{"compound": "monoclinic ordered InAs₀.₅Sb₀.₅(010)", "space_group": "C2/m", "system": "slab thickness = 10.1 Å", "method": "DFT (LDA)", "density of states within about 0.2 eV of the Fermi energy [states/eV per atom]": 0.333}
{"compound": "tetragonal InRh₂Ta₂(101)", "space_group": "I4/mmm", "system": "slab thickness = 9.3 Å", "method": "r2SCAN+SOC", "density of states within about 0.2 eV of the Fermi energy [states/eV per atom]": 0.813}
{"compound": "CoNiGe", "space_group": "P-62m", "system": "(10-10) surface, 11.4 Å film", "method": "r2SCAN+rVV10", "density of states within about 0.2 eV of the Fermi energy [states/eV per atom]": 0.579, "spin polarisation of the electronic states near the Fermi level [%]": -39.42, "largest atomic spin magnetic moment [μ_B]": 1.697}
{"compound": "tetragonal Sc₂SbTe", "space_group": "P4/mmm", "method": "DFT (LDA)", "density of states within about 0.2 eV of the Fermi energy [states/eV per atom]": 0.518, "average vF [10⁵ m/s]": 5.176}
{"compound": "tetragonal Ir₈Ta(100)", "space_group": "I4/mmm", "system": "slab thickness = 8.2 Å", "method": "DFT (r2SCAN)", "density of states within about 0.2 eV of the Fermi energy [states/eV per atom]": 1.117}
{"compound": "tetragonal InMgCa(100)", "space_group": "P4/nmm", "system": "slab thickness = 13.3 Å", "method": "BEEF-vdW", "remark": "doubtful", "density of states within about 0.2 eV of the Fermi energy [states/eV per atom]": 0.587}
{"compound": "tetragonal NiNb(110)", "space_group": "P4/mmm", "system": "slab thickness = 5.7 Å", "method": "HISS+SOC", "density of states within about 0.2 eV of the Fermi energy [states/eV per atom]": 0.783}
{"compound": "rhombohedral NiFe₄Mn₂", "space_group": "R3̄m", "method": "DFT (r2SCAN)", "density of states within about 0.2 eV of the Fermi energy [states/eV per atom]": 1.442}
{"compound": "tetragonal SnRh₄Sc₅(110)", "space_group": "P4/mmm", "system": "slab thickness = 4.4 Å", "method": "DFT-PBEsol", "remark": "doubtful", "density of states within about 0.2 eV of the Fermi energy [states/eV per atom]": 0.690}
{"compound": "cubic BiCs₂F₆(111)", "space_group": "Fm3̄m", "system": "slab thickness = 16.1 Å", "method": "DFT (LDA)", "remark": "doubtful: the average over energy may be far from the value at the Fermi level itself, and can even change the other way", "density of states within about 0.2 eV of the Fermi energy [states/eV per atom]": 0.543}
{"compound": "Ru2Co3", "space_group": "Immm", "system": "(001) surface, 12.6 Å film", "method": "DFT-PBEsol", "density of states within about 0.2 eV of the Fermi energy [states/eV per atom]": 1.498, "spin polarisation of the electronic states near the Fermi level [%]": -16.26, "largest atomic spin magnetic moment [μ_B]": 1.462}
{"compound": "tetragonal Ga₃RhCa(100)", "space_group": "I4mm", "system": "slab thickness = 12.6 Å", "method": "DFT (r2SCAN)", "remark": "doubtful: the cell's symmetry or starting geometry may have kept it from a lower structure", "density of states within about 0.2 eV of the Fermi energy [states/eV per atom]": 0.502}
{"compound": "tetragonal Ni₂PdPtFe₆(110)", "space_group": "P4mm", "system": "slab thickness = 7.5 Å", "method": "hybrid DFT (HSE06)", "density of states within about 0.2 eV of the Fermi energy [states/eV per atom]": 0.328, "spin polarisation of the electronic states near the Fermi level [%]": -31.34, "largest atomic spin magnetic moment [μ_B]": 3.507}
{"compound": "AuAgCa₂As₂", "system": "slab cut parallel to the (112̄0) plane, roughly 9 Å in thickness, outermost Ag sites occupied by Hg", "method": "BEEF-vdW", "density of states within about 0.2 eV of the Fermi energy [states/eV per atom]": 0.366}
{"compound": "ScCo2BSi", "space_group": "I4mm", "system": "(100) surface, 7.2 Å film", "method": "vdW-DF2", "density of states within about 0.2 eV of the Fermi energy [states/eV per atom]": 0.641}
{"compound": "rhombohedral Ni₂Ru₅(112̄0)", "space_group": "R3̄m", "system": "slab thickness = 6.6 Å", "method": "HSE03", "density of states within about 0.2 eV of the Fermi energy [states/eV per atom]": 0.974}